Simulation summary

zincblende ZnS, (001) biaxial strain, ε = -1.2%
functional: HSE06@PBE
theoretical E<sub>gap</sub>: 3.16 eV
measured: unstrained ZnS (β, zincblende, F-43m): band gap 3.84 eV